Simulation summary

Within TASK, silver tantalate (C2/m) (+0.8% biaxial strain in the (010) plane) is found to have a calculated Eg (direct) of 2.774 eV.